DFT results

gallium arsenide (GaAs), interstitial tungsten atom, charge +2, spin 1, about C3v symmetry, nucleus: As with 4 Ga at 2.50 to 2.53 Å and 1 W at 2.78 Å, 2.78 Å from the atom with the most spin, mean of 3 alike; r2SCAN on HSE06 geometries (remark: the isotropic part lacks core polarization; in a test radical the isotropic part was over 25% off the all-electron value); ⁷⁵As isotropic hfcc: 11.1 MHz; ⁷⁵As anisotropic HFCC (A∥ − A_iso)/2: 17.2 MHz